First-principles data

a-Ga-Zn-O (cation ratio Ga:Zn = 1:5), O atom (bonded to 1 Ga and 2 Zn; 3.02 Å from the defect) at interstitial H (charge +1; as a hydroxyl; nearest metals Zn at 2.4 Å, Ga at 2.5 Å, Zn at 2.6 Å, Ga at 2.6 Å and Zn at 2.8 Å) by r²SCAN (remark: not checked against measurements; a learned potential made the glass; without the cell's charged background, about 0.2 eV higher per unit of positive charge; with the core hole its sign may differ) => initial-state O 1s binding-energy shift (relative to its element's mean in the defect-free film) -0.25 eV, initial-state O 1s binding-energy shift (relative to the same atom without the defect) 0.13 eV
a-In-Ga-O (cation ratio In:Ga = 1:2), O atom (neighbours Ga at 1.92 Å (which has 4 O), In at 2.11 Å (5 O), In at 2.14 Å (6 O), Ga at 2.23 Å (6 O)), pristine, quenched model 2, 1 eV broadening, energies calibrated against the measured ZnO peak by r2SCAN with a full core hole (remark: not checked against measurements; a learned potential made the glass) => peak cross-section of the O K-edge absorption (1st of 3 peaks) 1.10 Mb, peak cross-section of the O K-edge absorption (2nd of 3 peaks) 1.12 Mb, peak cross-section of the O K-edge absorption (3rd of 3 peaks) 0.39 Mb